Computed values

transition-state theory on rev-vdW-DF2//r2SCAN+rVV10 predicts that the reaction N-SiBr3* + NH3 → N-SiBr2(NH2)* + HBr (co-reactant's ligand exchange; following N-H* + SiBr4 → N-SiBr3* + HBr; the grafted Si is bonded to one NH of the surface) on β-Si3N4(0001) with 6.0 NH2 and 6.0 NH per nm² (1.50 nm² cell) (remark: r2SCAN+rVV10 missed its lab check on barriers; the products lie above the transition state) has a log10 surface reaction rate constant (s⁻¹, from the adsorbed state, 300 °C) of 9.5 and a log10 surface reaction rate constant (s⁻¹, from the adsorbed state, 400 °C) of 10.2.
transition-state theory on ωB97M-V//r2SCAN+rVV10 with a CCSD(T) cluster correction predicts that the etch step (*O)3SiF + HF(g) + HF(g) → (*O)2SiF2 + *OH + HF(g) (HF breaking the Si-O back bond, with a second HF as the proton's relay) on a-SiO2 with 4.1 OH/nm² (bonded neighbors of one Si in the initial state: F (1.59 Å), O (1.60 Å), O (1.62 Å), O (1.63 Å), lateral cell area 1.45 nm²) (remark: r2SCAN+rVV10 missed its lab check on barriers; a higher saddle may lie on the way; one patch of a glass that a learned potential made; one site of one small amorphous model; the reference surface relaxed to a lower form; the surface is metastable, as it has a lower form) has a log10 k_ads→TS (s⁻¹) at 25 °C, adsorbed state as reactant of -8.2, a log10 k_ads→TS (s⁻¹) at 250 °C, adsorbed state as reactant of 0.4 and a log10 k_ads→TS (s⁻¹) at 600 °C, adsorbed state as reactant of 4.9.